[transition-state theory on r2SCAN+rVV10] bare W(110) surface, reaction Ru(acac)2(CO)2 → C12H13O6Ru* + H* (by C-H scission; Ru(acac)2(CO)2 = bis(acetylacetonato)dicarbonylruthenium), supercell area 1.48 nm², p_gas = 10 Pa (remark: this method missed its lab check on sticking probabilities; a lower path may exist): log10 of the reverse rate constant in s⁻¹ (250 °C) = 3.7, log10 of the reaction probability per collision (250 °C) = 0.0
[transition-state theory on rev-vdW-DF2//r2SCAN+rVV10] TiN(111) capped by 1 ML O in the next-layer N positions, with one in three O bearing H, reaction O-H* + HfCl4 → O-HfCl3* + HCl at a full inhibitor layer of trimethoxy(propyl)silane (bound by Si(nPr)(OMe)3 + H* → SiC5H13O2* + CH4O; 1.8 per nm²), supercell area 1.62 nm², p_gas = 10 Pa (remark: not checked against measurements; an unconfirmed saddle; other bonds change too; with estimated vibrations): log10 of the reverse rate constant in s⁻¹ (250 °C) = 7.6
[transition-state theory on r2SCAN+rVV10] bare Ru(0001) surface, reaction Ru(chd)(CO)3 → C9H7O3Ru* + H* (by C-H scission; Ru(chd)(CO)3 = tricarbonyl(1,3-cyclohexadiene)ruthenium) at a full inhibitor layer of bis(dimethylamino)dimethylsilane (bound by SiMe2(NMe2)2 → SiC6H17N2* + ½ H2; 1.9 per nm²), supercell area 1.57 nm², p_gas = 10 Pa (remark: not checked against measurements; an unconfirmed saddle; no path to this product was searched; the inhibitors move aside, over an unknown barrier; with estimated vibrations): log10 of the reverse rate constant in s⁻¹ (250 °C) = -16.6